| compound | symmetry | case | method | remark | result |
|---|---|---|---|---|---|
| Ti2Fe4SnC | P4/mmm | -3.6% equibiaxial strain in (100), other strain components zero | DFT (LDA) | - | DOS at the Fermi level 0.151 states/eV per atom; E_strain 56.06 meV per atom; average in-plane normal stress (+ tensile, − compressive) -24.85 GPa |
| NiSiN2 | P3m1 | +1.5% [11-20]/[0001] shear strain | DFT-PBE | - | DOS at the Fermi level 0.598 states/eV per atom; average Fermi velocity 2.539 10⁵ m/s |
| Ca2TiMoO6 | P4/mmm | cell parameters taken from Ca2TiMnO6 | DFT-PBE | - | DOS at the Fermi level 0.243 states/eV per atom |
| Pb2BiVO6 | P4/mmm | - | r2SCAN+rVV10 | not the ground state | DOS at the Fermi level 0.053 states/eV per atom; electron spin polarization in an energy window around EF 15.31 %; largest atomic spin magnetic moment 1.004 Bohr magnetons |
| Mn3Co3AsP2 | P-62m | - | DFT-PBE | - | DOS at the Fermi level 0.489 states/eV per atom; electron spin polarization in an energy window around EF -47.29 %; largest atomic spin magnetic moment 2.843 Bohr magnetons |
| Mg2BiTaN4 | I-4m2 | - | DFT-PBE | - | DOS at the Fermi level 0.093 states/eV per atom |
| Au2Cu2InAl | P-6m2 | - | DFT-PBEsol | - | DOS at the Fermi level 0.195 states/eV per atom |
| ZrPbS | P4/nmm | 0.5 GPa | DFT-r2SCAN | doubtful | DOS at the Fermi level 0.305 states/eV per atom |
| TaV2MoCN3 | P3m1 | under biaxial strain of +2.4% in the (0001) plane | DFT-PBE | - | DOS at the Fermi level 0.307 states/eV per atom; E_strain 21.74 meV per atom; average in-plane normal stress (+ tensile, − compressive) 14.16 GPa |
| SrSc2NbO6 | R32 | 1.5 GPa | r2SCAN+SOC | - | DOS at the Fermi level 0.532 states/eV per atom |
| GaS | Fm-3m | - | PBE+D3(BJ) | - | DOS at the Fermi level 0.443 states/eV per atom; average Fermi velocity 8.527 10⁵ m/s |
| VMoSe3S | P3m1 | - | PBE+D3(BJ) | - | DOS at the Fermi level 0.222 states/eV per atom; electron spin polarization in an energy window around EF -32.27 %; largest atomic spin magnetic moment 0.759 Bohr magnetons |
| HgTe | Fm-3m | cell parameters taken from PbTe | DFT-PBEsol | - | DOS at the Fermi level 0.832 states/eV per atom; average Fermi velocity 6.051 10⁵ m/s |
| Mn6IrPt | P-6m2 | +1.5% biaxial strain in the (0001) plane | DFT-r2SCAN | - | DOS at the Fermi level 0.856 states/eV per atom |
| Ga3SbN4 | P3m1 | - | DFT-PBE | - | DOS at the Fermi level 0.381 states/eV per atom |
| IrNiSi | F-43m | - | DFT-r2SCAN | - | DOS at the Fermi level 0.794 states/eV per atom; average Fermi velocity 3.728 10⁵ m/s |
| beta-NiMn | - | 8 GPa | DFT-PBE | - | DOS at the Fermi level 0.801 states/eV per atom; average Fermi velocity 3.462 10⁵ m/s; electron spin polarization in an energy window around EF -70.27 %; largest atomic spin magnetic moment 3.353 Bohr magnetons |
| CaCoO2 | P4/mmm | under uniaxial strain of +0.8% in the [100] direction | BLYP+U | - | DOS at the Fermi level 0.294 states/eV per atom; average Fermi velocity 4.046 10⁵ m/s; electron spin polarization in an energy window around EF -64.39 %; largest atomic spin magnetic moment 2.392 Bohr magnetons |
| Bi2RuFeO6 | R3 | - | DFT-PBEsol | - | DOS at the Fermi level 0.553 states/eV per atom; largest atomic spin magnetic moment 3.598 Bohr magnetons |
| ThCr2Si2-type BaNi2As2 | - | - | DFT-r2SCAN | - | DOS at the Fermi level 0.724 states/eV per atom |
| Al3Sb | I4/mmm | - | DFT-PBE | - | DOS at the Fermi level 0.486 states/eV per atom; average Fermi velocity 11.71 10⁵ m/s |
| Mo2IrCu | Pmm2 | 4 GPa | DFT-PBEsol | - | DOS at the Fermi level 0.683 states/eV per atom; average Fermi velocity 4.025 10⁵ m/s |
| hexagonal GdCu5 | - | +2% equibiaxial strain in (0001), other strain components zero | DFT-PBEsol | - | DOS at the Fermi level 0.656 states/eV per atom; electron spin polarization in an energy window around EF 5.44 %; average in-plane normal stress (+ tensile, − compressive) 4.665 GPa |
| TiMo3N4 | P-6m2 | - | PW91 | - | DOS at the Fermi level 0.463 states/eV per atom |
| GaAlNP | Pmm2 | -1% uniaxial strain along [100] | TPSS | - | DOS at the Fermi level 0.048 states/eV per atom |
| HfMoN2 | P-3m1 | - | DFT-PBE | - | DOS at the Fermi level 0.244 states/eV per atom; average Fermi velocity 3.894 10⁵ m/s |
| LaYPt4Ga4 | P4mm | - | DFT-r2SCAN | doubtful | DOS at the Fermi level 0.576 states/eV per atom |
| CrWSb2 | P-3m1 | - | DFT-PBE | - | DOS at the Fermi level 0.707 states/eV per atom; average Fermi velocity 2.576 10⁵ m/s; electron spin polarization in an energy window around EF 60.91 %; largest atomic spin magnetic moment 3.010 Bohr magnetons |
| HfAlN | Pmn2_1 | - | DFT-PBE | - | DOS at the Fermi level 0.321 states/eV per atom |
| face-centered cubic Pt | - | +2.4% equibiaxial strain in (111), other strain components zero | DFT-PBE | - | DOS at the Fermi level 1.962 states/eV per atom; average Fermi velocity 4.047 10⁵ m/s |
| Fe4GeSi3 | R3 | +3% biaxial strain in the (0001) plane, other dimensions held | DFT-PBE | doubtful | DOS at the Fermi level 0.821 states/eV per atom |
| TiSiS2 | Pmm2 | under uniaxial strain of +1.5% in the [100] direction | TPSS | - | DOS at the Fermi level 0.186 states/eV per atom; average Fermi velocity 4.343 10⁵ m/s |